Computed values

- amorphous In-Zn oxide (In:Zn = 1:2), Zn atom (bonded to 4 O; 3.15 Å from the defect) at interstitial H (charge -1; as a hydroxyl; nearest metals Zn at 2.4 Å, Zn at 2.5 Å, Zn at 2.5 Å, Zn at 2.5 Å and In at 3.1 Å): LAK on r2SCAN geometries (remark: such values missed their lab check; a learned potential made the glass; it may ionize in a larger cell; metals trap two of the electrons, and in HSE06 such forms are almost never as stable as charge +1; includes a lasting rearrangement of the glass) quadrupole coupling C_Q of ⁶⁷Zn -14.4 MHz
- amorphous Ga-Zn oxide (Ga:Zn = 1:2), Zn atom (bonded to 4 O; 3.81 Å from the defect) at an O vacancy holding one H (charge +1; as H on metal; the missing O was bonded to 4 Zn; nearest metals Zn at 1.7 Å, Zn at 2.0 Å, Zn at 2.2 Å, Zn at 2.7 Å and Zn at 3.2 Å): LAK on r2SCAN geometries (remark: such values missed their lab check; a learned potential made the glass) quadrupole coupling C_Q of ⁶⁷Zn 29.5 MHz
- amorphous Ga-Zn-O with Ga:Zn = 1:5, Zn atom (bonded to 5 O; 2.78 Å from the defect) at interstitial H (charge +1; as a hydroxyl; nearest metals Zn at 2.4 Å, Zn at 2.5 Å, Zn at 2.5 Å, Zn at 2.6 Å and Zn at 2.8 Å): HSE06 on r2SCAN geometries (remark: such values missed their lab check; a learned potential made the glass; includes a lasting rearrangement of the glass) quadrupole coupling C_Q of ⁶⁷Zn 25.0 MHz
- amorphous InGaZnO_x (In/Ga/Zn molar ratio 5/1/3), Zn atom (bonded to 4 O; 2.51 Å from the defect) at interstitial H (charge -1; as a hydroxyl; nearest metals Zn at 2.4 Å, Zn at 2.5 Å, In at 2.7 Å, In at 3.0 Å and Zn at 3.1 Å): HSE06 on r2SCAN geometries (remark: such values missed their lab check; a learned potential made the glass; it may ionize in a larger cell; metals trap two of the electrons, and in HSE06 such forms are almost never as stable as charge +1) quadrupole coupling C_Q of ⁶⁷Zn 27.2 MHz
- amorphous Ga-Zn-O with Ga:Zn = 2:1, Zn atom (bonded to 4 O; 3.76 Å from the defect) at an O vacancy holding one H (charge +1; as H on metal; the missing O was bonded to 2 Ga and 1 Zn; nearest metals Ga at 1.9 Å, Zn at 2.0 Å, Ga at 2.5 Å, Ga at 2.5 Å and Zn at 3.5 Å): DFT (r2SCAN) (remark: such values missed their lab check; a learned potential made the glass; includes a lasting rearrangement of the glass) quadrupole coupling C_Q of ⁶⁷Zn 22.7 MHz, field-gradient asymmetry η 0.27
- amorphous In-Zn-O with In:Zn = 1:5, Zn atom (bonded to 4 O; 2.89 Å from the defect) at interstitial H (charge +1; as a hydroxyl; nearest metals In at 2.5 Å, Zn at 2.5 Å, Zn at 2.6 Å, Zn at 2.8 Å and Zn at 2.8 Å): HSE06 on r2SCAN geometries (remark: such values missed their lab check; a learned potential made the glass; includes a lasting rearrangement of the glass) quadrupole coupling C_Q of ⁶⁷Zn 12.2 MHz
- amorphous In-Zn oxide (In:Zn = 1:3), Zn atom (bonded to 5 O; 3.41 Å from the defect) at an O vacancy holding one H (charge -1; as H on metal; the missing O was bonded to 2 In and 2 Zn; nearest metals Zn at 1.9 Å, In at 1.9 Å, Zn at 2.1 Å, In at 2.4 Å and Zn at 2.7 Å): HSE06 on r2SCAN geometries (remark: such values missed their lab check; a learned potential made the glass; it may ionize in a larger cell; metals trap two of the electrons, and in HSE06 such forms are almost never as stable as charge +1) quadrupole coupling C_Q of ⁶⁷Zn 25.7 MHz
- amorphous In-Ga-Zn oxide (In:Ga:Zn = 1:1:2), Zn atom (bonded to 4 O; 3.58 Å from the defect) at interstitial H (charge -1; as H on metal; nearest metals Zn at 1.6 Å, Ga at 1.8 Å, Zn at 2.9 Å, Ga at 3.0 Å and Ga at 3.3 Å): HSE06 on r2SCAN geometries (remark: such values missed their lab check; a learned potential made the glass; usually not the lowest form at this charge; includes a lasting rearrangement of the glass) quadrupole coupling C_Q of ⁶⁷Zn 22.6 MHz